Crystal	Space group	Case	Functional	Result	measured
C₂I₄O₂Pt₂	#15	at a pressure of 2 GPa	rVV10	calculated direct gap Eg,dir 1.314 eV	-
K8NaLi3As4	Imm2	-	GW (G₀W₀@r²SCAN)	calculated direct gap Eg,dir 1.094 eV	-
double perovskite AgCs₂AsCl₆	-	lattice fixed to that of Cs₂AgSbCl₆	HSE06	calculated direct gap Eg,dir 3.264 eV	-
AgScCaTe₃	#63	lattice fixed to that of SrScAgTe₃	PBE0-1/3	calculated direct gap Eg,dir 2.352 eV	-
pyrite-type GeN₂	-	uniaxially strained by -2% along [111]	PBEsol	calculated direct gap Eg,dir 3.040 eV	-
WSeTe	P63mc	-	r²SCAN+D3(BJ)	calculated direct gap Eg,dir 1.395 eV	-
ordered CaHf₀.₅Ti₀.₅O₃	#87	at a pressure of 3 GPa	PBE0	calculated direct gap Eg,dir 5.387 eV	-
CO₂	#60	-	HSE06+D3	calculated direct gap Eg,dir 8.350 eV	-
WLa₂O₆	#31	biaxially strained by -1.5% in the (001) plane	HISS	calculated direct gap Eg,dir 5.097 eV; hole effective mass (harmonic mean over directions) 2.351 m_e	-
C₂H₈CdN₂O₄Te₂	#14	at a pressure of 8 GPa	HSE06	calculated direct gap Eg,dir 2.992 eV; hole effective mass (harmonic mean over directions) 1.327 m_e	-
ordered GaAs₀.₂Sb₀.₈	#82	biaxially strained by +0.75% in the (110) plane	HSE06	calculated direct gap Eg,dir 0.664 eV; energy relative to the unstrained structure 0.907 meV/atom; average of the two in-plane principal stresses (tension taken as positive) 0.804 GPa	unstrained GaAs0.2Sb0.8 (alloy, F-43m): band gap = 0.68 eV (polycrystal, 300 K, optical)
COSe	R3m	on the lattice of COS	HSE06+D3	calculated direct gap Eg,dir 5.292 eV	-
ordered YSc₁.₅Ga₀.₅N₃	#6	-	WC	calculated direct gap Eg,dir 0.263 eV	-
ordered Mg₀.₅Zn₀.₅Te	#31	uniaxially strained by +3% along [100]	DD-RSH-CAM	calculated direct gap Eg,dir 2.744 eV	-
ordered Sn₀.₂₅Si₀.₇₅O₂	#5	biaxially strained by +1.5% in the (001) plane	r2SCAN	calculated direct gap Eg,dir 4.262 eV	-
ordered CdS₀.₂Se₀.₂Te₀.₆	#8	biaxially strained by +1.5% in the (001) plane	PBE0	calculated direct gap Eg,dir 1.836 eV	-
Mg2CdAs2O8	P-1	-	HSE06	calculated direct gap Eg,dir 4.586 eV	-
MgZn3STe3	Amm2	+2% uniaxial strain along [100]	HSE06	calculated direct gap Eg,dir 1.400 eV; hole effective mass (harmonic mean over directions) 0.350 m_e; energy relative to the unstrained structure 2.042 meV/atom; applied uniaxial stress (σ > 0 for tension) 1.080 GPa	-
SrPbGe2O6	Fm-3m	-	HSE06	calculated direct gap Eg,dir 1.901 eV	-
TiNBr	#166	-	rev-vdW-DF2	calculated direct gap Eg,dir 1.154 eV	-
GaBN2	P-6m2	at 3 GPa	r²SCAN+D4	calculated direct gap Eg,dir 2.092 eV	-
Zn₂MgCl₆	#12	(001)-plane biaxial strain: -2.25%, cell clamped out of plane	HSE06	calculated direct gap Eg,dir 6.184 eV	-
SnGeSi4N8	Pm	-1% uniaxial strain along [100]	mBJ	calculated direct gap Eg,dir 4.047 eV	-
BiYLa₂O₄Te₂	#38	uniaxially strained by -2% along [010]	rSCAN	calculated direct gap Eg,dir 1.652 eV	-
ordered Cd₀.₇₅Zn₀.₂₅Se	#215	lattice fixed to that of Cd₃ZnS₄	GW (G₀W₀@HSE06)	calculated direct gap Eg,dir 2.373 eV	-
CBrAs	#160	biaxially strained by -0.5% in the (0001) plane	r²SCANh	calculated direct gap Eg,dir 4.001 eV	-
4H-GeC	P63mc	-3% uniaxial strain along [0001]	r²SCAN+D3(BJ)-ATM	calculated direct gap Eg,dir 3.135 eV	-
C10F8	P21/c	+2.4% uniaxial strain along [010]	HSE06+D3(BJ)	calculated direct gap Eg,dir 4.104 eV; energy relative to the unstrained structure 0.151 meV/atom; applied uniaxial stress (σ > 0 for tension) 0.192 GPa	-
C₄Cl₄S₃	#2	at a pressure of 1 GPa	B3PW91	calculated direct gap Eg,dir 3.557 eV	-
InN	F-43m	-	HSE06	calculated direct gap Eg,dir 0.479 eV	band gap = 0.61 eV (zincblende, direct)
CsCaBiBr6	P-31c	-	DD-RSH-CAM	calculated direct gap Eg,dir 6.006 eV	-
CaF₂	#225	-	HSE06	calculated direct gap Eg,dir 9.616 eV; hole effective mass (harmonic mean over directions) 1.949 m_e	smallest direct gap = 11.7 eV (fluorite, single crystal, Γ15-Γ1 interband transition, above exciton peak, reflection spectra)